DFT results

DFT-r2SCAN predicts that Be substituting for Ga at the Sb core of a 90° Shockley partial in gallium antimonide (space group F$\bar{4}$3m) (Burgers vector 1/6⟨112⟩, line along ⟨110⟩, glide plane (111), core structure: glide set, with the double-period reconstruction, one defect per 17.3 Å of line) has a d$_{NN}$(Be) at the dislocation core, q = -1 of 2.45 Å, a Löwdin charge on Be at the dislocation core in charge state -1 of 1.29 e, a distance of the lowest-energy site from the dislocation core centre, charge state -1 of 1.1 Å and an excess Voronoi volume of its most stable site in the clean dislocation core, for charge state -1 of 2.3 %.